First-principles data

formula; symmetry; system; theory; result
orthorhombic Cu2Co2Te5Se; #59; -; DFT-r2SCAN; bulk modulus 67 GPa
trigonal Rh3CuGa2; #164; neutral V(Ga) center; DFT-r2SCAN; change of the net moment by a vacancy 0.00 μB
Hf7OsO16; P1; -; DFT-r2SCAN; magnetic moment 0.00 μB/atom
tetragonal Ti2V2WCd3; #123; -; DFT-r2SCAN; volume 17.2 Å³/atom